Computed values

r2SCAN+rVV10 run on 1L CuSbP2S6 (CuInP2S6 prototype), in a form with the mobile ion in the middle plane, moved towards the other metal, on the polar form's lattice (remark: not checked against measurements) finished: energy difference from the polar phase = 155.30 meV per 10-atom cell